compound, space group, system, functional, remark, CBM effective mass [m_0]
Ga6AlP3As4, R3m, +1.5% uniaxial strain along [11-20], AM05, -, 0.18
trigonal Rb3BrI2, P-3m1, -, PBE, -, 0.36
rhombohedral LuGa2AlO6, R3, -, PBEsol, -, 0.32
monoclinic ordered Ge0.25Si0.75, P2/m, "+1% strain along [100], no Poisson relaxation", GLLB-SC, doubtful, 0.25
monoclinic Hg2SO4, P2/c, "biaxially strained by -3% in the (001) plane, cell otherwise fixed", r2SCAN+rVV10, -, 0.39
orthorhombic TaSb2BiO10, Amm2, -, PBEsol, -, 0.48
CSi5N8, I-4, -, LDA, -, 0.55
orthorhombic Ga2AlB3P6, Amm2, -, LDA, -, 0.21